Relaxed structures from a DFT study of these cases:
- a Ga dangling bond (backed by three N) with Mg in place of the Ga near the interface of SiO2 on the polar faces of GaN
- a Ga dangling bond (backed by three N) near the interface of SiO2 on the polar faces of GaN

They can include metastable forms and reference structures, such as a clean host or a free molecule. Learned potentials proposed many of the starting structures, and made any amorphous part.

A periodic cell (Ga78H5MgN75O73Si33), relaxed in HSE06:
265
Lattice="11.4786 0 0 -0.4415 11.4701 0 0.483 -0.349 25.1699" pbc="T T T"
N 2.308 8.861 0.444
N 8.462 7.22 0.51
N 4.594 11.13 0.613
N 9.386 4.198 0.707
N 3.226 5.745 0.723
N 0.123 6.493 0.727
N 5.414 8.025 0.697
N 6.251 4.893 0.75
N 10.714 9.578 0.829
N 1.894 0.475 0.851
N 10.315 1.203 0.912
N 7.2 1.94 0.905
N 1.014 3.481 0.857
N 7.722 10.366 0.852
N 4.113 2.733 0.972
Ga 4.076 9.363 1.224
Ga 8.017 5.447 1.267
Ga 1.885 7.075 1.273
Ga 10.259 7.749 1.259
Ga 7.202 8.559 1.329
Ga 1.034 10.102 1.32
Ga 6.76 0.127 1.391
Ga 3.72 0.897 1.364
Ga 8.98 2.446 1.442
Ga 2.767 4.007 1.443
Ga 11.127 4.752 1.37
Ga 5 6.215 1.376
Ga 0.566 1.716 1.503
Ga 5.881 3.199 1.53
Ga 9.458 10.902 1.495
N 10.255 7.784 3.246
N 4.094 9.327 3.221
N 6.754 0.13 3.347
N 3.68 0.901 3.34
N 11.151 4.733 3.325
N 8.063 5.506 3.256
N 4.987 6.265 3.315
N 1.901 7.055 3.254
N 7.193 8.545 3.279
N 1.025 10.08 3.281
N 0.586 1.689 3.422
N 8.956 2.448 3.392
N 5.869 3.201 3.442
N 2.769 3.988 3.374
N 9.421 10.855 3.417
Ga 0.123 6.531 3.909
Ga 8.511 7.27 3.936
Ga 5.417 8.059 3.922
Ga 2.351 8.825 3.932
Ga 10.745 9.549 3.946
Ga 1.912 0.386 3.968
Ga 10.293 1.179 4.025
Ga 7.194 1.91 4.008
Ga 4.084 2.691 4.009
Ga 1.004 3.484 4.004
Ga 9.379 4.251 3.966
Ga 6.319 5.008 3.979
Ga 3.218 5.779 3.955
Ga 7.639 10.324 3.968
Ga 4.546 11.088 3.96
N 1.896 0.386 5.919
N 7.181 1.919 5.941
N 1.005 3.467 5.935
N 9.379 4.25 5.915
N 6.311 5.008 5.922
N 3.231 5.765 5.901
N 0.132 6.523 5.881
N 8.512 7.281 5.896
N 5.431 8.054 5.891
N 2.354 8.831 5.892
N 10.752 9.558 5.897
N 7.641 10.326 5.921
N 4.55 11.092 5.921
N 10.294 1.167 5.97
N 4.078 2.7 5.959
Ga 3.654 0.894 6.55
Ga 8.946 2.456 6.533
Ga 5.865 3.222 6.546
Ga 11.155 4.732 6.54
Ga 1.91 7.041 6.508
Ga 10.276 7.792 6.536
Ga 9.42 10.821 6.539
Ga 6.761 0.131 6.56
Ga 0.6 1.679 6.572
Ga 2.752 4 6.578
Ga 8.06 5.514 6.587
Ga 4.989 6.275 6.567
Ga 7.194 8.55 6.563
Ga 4.116 9.312 6.568
Ga 1.019 10.083 6.57
N 1.932 7.045 8.434
N 6.772 0.135 8.514
N 3.646 0.89 8.496
N 0.613 1.672 8.53
N 8.932 2.453 8.458
N 5.859 3.229 8.487
N 2.722 4.013 8.529
N 11.151 4.707 8.486
N 8.041 5.511 8.548
N 5 6.272 8.525
N 10.27 7.793 8.49
N 7.207 8.556 8.526
N 4.133 9.308 8.542
N 1.018 10.09 8.543
N 9.441 10.806 8.487
Ga 10.273 1.168 9.008
Ga 0.165 6.515 9.005
Ga 7.175 1.946 9.114
Ga 4.069 2.715 9.051
Ga 9.376 4.221 9.125
Ga 2.336 8.796 9.134
Ga 4.555 11.126 9.109
Ga 1.909 0.392 9.22
Ga 0.975 3.453 9.226
Ga 6.273 4.984 9.226
Ga 3.23 5.791 9.195
Ga 8.518 7.284 9.194
Ga 5.473 8.023 9.194
Ga 10.753 9.54 9.199
Ga 7.681 10.339 9.156
N 10.231 1.166 10.881
N 4.051 2.704 10.92
N 0.224 6.509 10.871
N 7.151 1.947 11.058
N 9.347 4.209 11.059
N 3.264 5.85 11.11
N 2.372 8.819 11.082
N 7.747 10.366 11.105
N 4.551 11.129 11.092
N 6.225 4.955 11.233
N 8.514 7.275 11.174
N 5.51 8.063 11.212
N 10.794 9.482 11.24
N 1.927 0.402 11.272
N 0.856 3.405 11.292
Ga 4.135 9.327 11.448
Ga 8.935 2.412 11.643
Ga 11.09 4.835 11.615
Ga 6.808 0.159 11.676
Ga 3.758 1.021 11.677
Ga 0.42 1.56 11.709
Ga 5.746 3.106 11.682
Mg 2.742 4.005 11.665
Ga 10.354 7.593 11.659
Ga 9.54 10.9 11.662
Ga 8.019 5.452 11.756
Ga 1.9 7.018 11.771
Ga 4.939 6.29 11.933
Ga 7.279 8.63 11.879
Ga 1.096 10.038 11.91
O 10.615 6.04 13.062
O 10.963 0.334 13.174
O 4.877 2.09 13.188
H 1.643 6.957 13.283
O 6.657 -0.087 13.429
O 8.97 2.02 13.414
O 8.164 5.323 13.551
O 7.362 8.989 13.67
O 1.457 9.763 13.66
O 4.79 6.361 13.769
Si 9.831 0.945 14.235
Si 9.579 5.59 14.241
Si 7.06 10.413 14.385
O 8.498 11.147 14.73
Si 4.919 2.455 14.782
O 6.024 3.65 14.903
O 3.176 8.087 14.899
Si 2.371 9.489 14.938
O 10.098 4.266 14.986
O 3.521 10.643 14.964
Si 3.914 6.667 15.086
O 3.426 2.984 15.154
O 2.756 5.5 15.207
O 9.591 6.837 15.273
O 10.586 1.692 15.454
O 0.941 3.54 15.689
O 6.091 10.316 15.695
O 5.315 1.239 15.754
Si 10.856 3.216 15.939
Si 2.453 4.061 15.879
O 7.352 5.829 16.044
Si 4.703 11.106 15.973
Si 6.763 4.303 16.187
O 1.518 9.537 16.297
Si 8.497 6.937 16.444
O 4.736 6.72 16.523
O 7.888 3.277 16.711
O 8.161 8.511 16.673
O 10.485 9.841 16.85
O 5.627 4.421 17.338
O 2.679 4.157 17.448
O 10.326 3.334 17.481
Si 0.478 9.567 17.502
Si 9.009 9.636 17.491
O 4.229 10.794 17.485
O 8.113 10.967 17.687
Si 5.256 5.916 17.858
O 9.1 6.455 17.864
Si 8.797 3.189 18.058
O 0.515 8.146 18.299
O 0.89 10.775 18.517
O 6.587 6.432 18.679
O 8.545 1.809 18.838
Si 2.747 4.852 18.89
O 4.059 5.807 18.932
Si 4.875 -0.212 19.021
Si 8.004 0.299 18.998
O 9.368 9.186 19.01
O 8.333 4.355 19.092
Si 8.117 5.964 19.058
O 6.417 0.231 19.153
O 1.448 5.773 19.171
O 3.994 1.125 19.279
Si 0.981 7.268 19.581
O 2.883 3.612 19.891
Si 1.189 -0.168 20.049
O 4.016 10.011 19.995
O 2.263 8.002 20.232
O 1.653 1.364 20.281
Si 3.126 2.07 20.272
O 8.15 11.067 20.341
O 8.588 6.615 20.449
Si 9.43 10.092 20.357
O 10.691 11.089 20.476
O 11.222 7.102 20.636
Si 2.861 9.335 20.927
O 1.667 10.416 21.029
Si 9.764 7.349 21.288
O 9.488 8.936 21.467
O 3.961 2.197 21.647
O 5.34 0.049 22.349
O 3.241 8.903 22.45
Si 4.827 1.493 22.799
O 9.647 6.754 22.814
O 5.724 8.969 23.426
O 4.933 4.499 23.506
O 1.13 7.655 23.528
O 9.795 2.245 23.622
O 6.04 2.258 23.559
O 8.37 4.423 23.647
O 11.063 4.61 23.55
O 2.34 5.053 23.567
O 1.122 1.179 23.741
O 6.975 6.575 23.661
O 7.788 -0.243 23.819
O 4.277 6.925 23.819
O 8.32 8.643 23.832
Si 2.308 8.699 23.782
Ga 5.601 10.711 23.788
O 9.908 10.659 23.839
O 3.693 1.069 23.946
Ga 0.776 5.904 23.938
Si 8.529 7.058 23.941
O 1.69 10.209 23.87
Ga 6.609 4.014 23.967
Ga 10.857 0.899 24.108
Si 9.8 3.781 24.054
Si 3.786 5.395 24.099
Si 5.739 7.568 24.099
Si 2.324 0.287 24.264
Si 8.445 10.174 24.255
H 1.508 3.078 25.005
H 11.14 9.348 24.984
H 7.655 1.557 25.051
H 4.671 2.398 25.128
